First-principles data

| Compound | Case | Functional | Remark | Result |
|---|---|---|---|---|
| amorphous SiO2 with 4.1 OH per nm² | reaction O-H* + Ir(MeCp)(chd) → O-Ir(chd)* + MeCpH (Ir(MeCp)(chd) = (1,3-cyclohexadiene)(methylcyclopentadienyl)iridium) at a full inhibitor layer of (dimethylamino)trimethylsilane (bound by SiMe3(NMe2) + H* → SiC3H9* + C2H7N; 2.8 per nm²), 1.45 nm² cell, gas at 10 Pa | transition-state theory on HSE06-D3(BJ)//r2SCAN+rVV10 | not checked against measurements; from a constrained structure, not a true saddle; one patch of a glass that a learned potential made; the slab has a lower form; with estimated vibrations | Arrhenius activation energy Ea with the adsorbed state as initial state, T = 250 °C 4.14 eV; log k (base 10, k in s⁻¹) for the surface reaction from the adsorbed state at 250 °C -26.3; log10 of the reaction probability per impingement at T = 250 °C -39.1 |
| clean TiN(100) | reaction [C4H9S]* + GaCl3 → Cl* + [C4H9S]GaCl2 at a full inhibitor layer of butanethiol (bound by BuSH → C4H9S* + ½ H2; 5.6 per nm²), less one molecule per cell,, surface cell area 1.78 nm² | optB88-vdW//r2SCAN+rVV10 | not checked against measurements; the reference layer relaxed to a lower form | reaction energy from the separated reactants to the separated products 0.14 eV |